DFT results

Formula, Space group, System, Method, Remark, Result
oxygen difluoride, Pnma, at 8 GPa, DFT-LDA, -, effective mass of electrons 1.48 m_e
NbTaZr, P3m1, -, MACE-MPA-0 (machine-learned potential), -, atomic volume 19.8 Å3/atom
Co3Ge2Se2, R-3m, on the lattice of Co3Ge2S2, rSCAN, -, electronic density of states near the Fermi level (within about 0.2 eV) 0.634 states/eV per atom
B2Ni4PdPt, Amm2, +1.6% biaxial strain in the (001) plane, r2SCAN+rVV10, -, electronic density of states near the Fermi level (within about 0.2 eV) 0.655 states/eV per atom; E(ε) − E(0) 4.842 meV atom⁻¹; avg. in-plane stress (+ = tension) 4.764 GPa
ZnInPTe, R3m, -, RPA@r2SCAN, -, formation energy from the elements -0.45 eV/atom
BrCl5Cs2Ru, I4mm, "+1.5% uniaxial strain along [100], other dimensions held", r²SCAN, -, average nearest-neighbor distance 2.657 Å; shortest Cl–X distance (X in the first shell) 2.340 Å; first-shell Cl bond distance (max.) 2.360 Å
lead zinc tungstate, I4/m, -, GGA-PBEsol, -, atomic volume 12.6 Å3/atom
HgPb2S4Sn, Pmm2, -, GGA-PBEsol, -, formation energy from the elements -0.39 eV/atom
Cd2Hg2Se3S, Pm, -, MVS, -, reciprocal of the direction-averaged inverse hole effective mass 0.304 m_e; 50th-percentile optical transition energy 5.774 eV
WCd12, Im-3, -, MACE-MPA-0 (machine-learned potential), -, formation energy from the elements 0.21 eV/atom
Cl5Rb2SeV, I4mm, -, DFT-LDA, doubtful: it includes the strain energy of another functional's geometry, formation energy from the elements -1.67 eV/atom
GaVZn, P63/mmc, at 1.5 GPa, OFR2, -, electronic density of states near the Fermi level (within about 0.2 eV) 0.616 states/eV per atom; spin polarization near the Fermi level 33.53 %; largest local spin magnetic moment μ_spin 1.137 μ_B
CoGa2Hf6, P-62m, at 16 GPa, r²SCAN, -, a-axis lattice constant 7.467 Å; length of lattice vector c 3.190 Å; density 13.68 g/cm^3; average nearest-neighbor distance 2.645 Å; shortest Co–X distance (X in the first shell) 2.475 Å; first-shell Co bond distance (max.) 2.475 Å
C2TaV2, C2/c, -, WC, -, electronic density of states near the Fermi level (within about 0.2 eV) 0.556 states/eV per atom
Cu2GeSTe3Zn, Cm, -, MACE-MPA-0 (machine-learned potential), without LO-TO splitting, maximum zone-center phonon frequency (no LO-TO splitting) 274 cm⁻¹
AsLaSb, P4/nmm, -, HSE12s+SOC, doubtful, electronic density of states near the Fermi level (within about 0.2 eV) 0.585 states/eV per atom
GaMnNi2, P4/mmm, -, r²SCAN, doubtful: it relaxed to a cell whose proportions differ from the given one's by over 8%, atomic volume 12.1 Å3/atom
ordered Al0.5Ga0.5, R-3m, -, GGA-PBEsol, without LO-TO splitting, maximum zone-center phonon frequency (no LO-TO splitting) 262 cm⁻¹
AlCuPd2, P4/mmm, -, GGA-PBEsol, -, calculated bandgap 0.00 eV
MnNi2P, P4/mmm, -, SOGGA11, -, net spin moment 0.00 μ_B/atom
BiFe2LaO6, Pmn21, -, r²SCAN, -, formation energy from the elements -2.10 eV/atom
Ba2NbO6Tl, R-3, +0.8% uniaxial strain along [0001], TASK, -, calculated bandgap 2.95 eV
Co4Cu5Ni, Cm, +1.2% biaxial strain in the (100) plane, EAM (force field), -, E(ε) − E(0) 2.428 meV atom⁻¹; avg. in-plane stress (+ = tension) 2.721 GPa
NbCo4Mo, C2/m, -, GGA-PBEsol, -, calculated bandgap 0.00 eV